Computed values

[DFT-PBE] Zr2Ti2Te3Se5, sheet: mixing enthalpy ΔH_mix with respect to ZrTiSe4 and ZrTiTe4 in the same 2D structure = 4.258 meV per atom